First-principles data

Formula & Symmetry & Case & Method & Softest optical mode frequency at q = 0 (negative if unstable) [cm⁻¹] \\
\hline
SrSn$_2$As$_2$ & #166 & +0.8% biaxial strain in the (0001) plane & revPBE+D3(BJ) & 70.19 \\